{"compound": "Ba2InPbP", "space_group": "P21/m", "method": "PET-MAD-S 1.6 (machine-learned potential)", "min. optical phonon freq. at Γ (imag. as negative) [cm⁻¹]": 36.47}
{"compound": "Nb₈Sn", "space_group": "I4/mmm", "method": "MACE-MPA-0 (machine-learned potential)", "min. optical phonon freq. at Γ (imag. as negative) [cm⁻¹]": 81.06}
{"compound": "BeZnTe₂", "space_group": "Pmc2₁", "method": "PET-MAD-S 1.6 (machine-learned potential)", "min. optical phonon freq. at Γ (imag. as negative) [cm⁻¹]": 50.89}
{"compound": "Ni₆GaAl₅", "space_group": "Cmmm", "method": "DFT-PBEsol", "min. optical phonon freq. at Γ (imag. as negative) [cm⁻¹]": 80.50}
{"compound": "TiFeCuAl", "space_group": "F4̄3m", "method": "DFT-PBEsol", "min. optical phonon freq. at Γ (imag. as negative) [cm⁻¹]": 171.1}
{"compound": "Mn₂Fe₃Al₄", "space_group": "P3̄m1", "method": "PET-OMat-S (machine-learned potential)", "min. optical phonon freq. at Γ (imag. as negative) [cm⁻¹]": 106.4}
{"compound": "Y₃Se₂S₂", "space_group": "C2/m", "method": "MACE-MPA-0 (machine-learned potential)", "min. optical phonon freq. at Γ (imag. as negative) [cm⁻¹]": 75.61}
{"compound": "Zr3TiAs4", "space_group": "P3m1", "method": "MACE-MPA-0 (machine-learned potential)", "min. optical phonon freq. at Γ (imag. as negative) [cm⁻¹]": 90.82}
{"compound": "Nb₇Mo", "space_group": "I4/mmm", "method": "MACE-MPA-0 (machine-learned potential)", "min. optical phonon freq. at Γ (imag. as negative) [cm⁻¹]": 117.4}
{"compound": "CaYCu2Ge2", "space_group": "P-3m1", "method": "PET-OMAD-S (machine-learned potential)", "min. optical phonon freq. at Γ (imag. as negative) [cm⁻¹]": 30.51}
{"compound": "ScZrTe", "space_group": "P4/nmm", "method": "DFT-PBEsol", "min. optical phonon freq. at Γ (imag. as negative) [cm⁻¹]": 86.07}
{"compound": "La₃Cu₂", "space_group": "I4/mmm", "method": "MACE-MPA-0 (machine-learned potential)", "min. optical phonon freq. at Γ (imag. as negative) [cm⁻¹]": 45.35}
{"compound": "MgZrPtPd", "space_group": "F-43m", "method": "PET-OMAD-S (machine-learned potential)", "min. optical phonon freq. at Γ (imag. as negative) [cm⁻¹]": 80.65}
{"compound": "Zr₄CrZn₃", "space_group": "P4/mmm", "method": "DFT-r2SCAN", "min. optical phonon freq. at Γ (imag. as negative) [cm⁻¹]": 56.55}
{"compound": "Ti₂V₂W₃", "space_group": "R3̄m", "method": "PET-OMat-S (machine-learned potential)", "min. optical phonon freq. at Γ (imag. as negative) [cm⁻¹]": 106.6}
{"compound": "MoNi2Al", "space_group": "P4/mmm", "method": "MACE-MPA-0 (machine-learned potential)", "min. optical phonon freq. at Γ (imag. as negative) [cm⁻¹]": 119.2}